DFT results

| Formula | Space group | Case | Theory | Remark | Result | observed |
|---|---|---|---|---|---|---|
| TaPbS₂ | P6₃/mmc | neutral Ta on the Pb site, supercell of 32 atoms | DFT (PBEsol) | - | average outward displacement of the defect's nearest neighbors -0.338 angstrom; maximum host-atom displacement 0.338 angstrom | - |
| Cd₆SSe₃Te₂ | P3m1 | neutral Se on the Cd site (site 1 of 6), supercell of 36 atoms | r2SCAN meta-GGA | - | average outward displacement of the defect's nearest neighbors 0.028 angstrom; maximum host-atom displacement 0.146 angstrom | - |
| Si₇C | P4̄3m | - | revPBE | - | heat of formation 0.18 eV per atom | - |
| CdIn2 | C2/m | - | PET-OMAD-S (machine-learned potential) | doubtful: it relaxed to a cell whose proportions differ from the given one's by over 8%; without LO-TO splitting | ω_max(Γ) 104 cm-1 | - |
| SnSi₄Ge₅ | Cm | Bi substituting for Si (site 4 of 4), 1 of 12 replaced | r2SCAN meta-GGA | - | calculated largest energy gap near the Fermi level 0.398 eV; calculated energy of the lowest unoccupied state relative to the highest occupied state 0.000 eV | - |
| LiCd | - | (111)-oriented film, thickness ~8 Å, In replacing the outermost Cd atoms | DFT (PBE) | - | density of states N(E) averaged over approximately E_F ± 0.2 eV 0.434 states/eV per atom | - |
| HfZrTiN₃ | I4mm | O substituting for N (next to 4 Hf, 1 Ti and 1 Zr), 6.67% O-doped | WC | - | density of states N(E) averaged over approximately E_F ± 0.4 eV 0.373 states/eV per atom | - |
| Ni(111) surface | Fm3̄m | d_slab = 8.1 Å | LDA (VWN) | - | magnetic moment per atom 0.66 μB/atom | - |
| chalcopyrite ZnGeAs₂(110) surface | - | d_slab = 4.0 Å | DFT-LDA | - | calculated smallest direct gap 1.095 eV | bulk ZnGeAs2 (chalcopyrite, I-42d): band gap = 1.15 eV (300 K) |
| Si2CGe | I-42d | P substituting for Ge, 1 in 8 | DFT (PBE) | - | calculated largest energy gap near the Fermi level 0.302 eV; calculated energy of the lowest unoccupied state relative to the highest occupied state 0.000 eV | - |
| MnZn₄Se₅(112̄0) surface | R3m | d_slab = 4.1 Å | DFT (PBE) | - | surface energy γ 0.25 J/m² | - |
| SrEuSi2Ge2 | Imm2 | - | PET-OMat-S (machine-learned potential) | - | heat of formation -0.45 eV per atom | - |
| γ-LiBO₂ | - | neutral O vacancy, supercell of 32 atoms | DFT (PBEsol) | - | average outward displacement of the defect's nearest neighbors -0.142 angstrom; maximum host-atom displacement 0.167 angstrom | - |
| MnZn | Pm-3m | - | DFT (PBEsol) | doubtful | spin polarization around the Fermi energy -56.73 % | - |
| MgS | P3m1 | neutral Mg vacancy (site 6 of 8), supercell of 64 atoms | r2SCAN meta-GGA | - | total magnetization of the cell 2 μB; largest local magnetic moment (spin contribution) 0.411 μB | - |
| cassiterite (SnO₂) | - | (001)-oriented surface, d_slab = 4.8 Å | revTPSS | - | E_vac − E_CBM 5.50 eV | SnO2 (rutile, P42/mnm): electron affinity = 4.5 eV (approximate, from conduction band minimum versus vacuum) |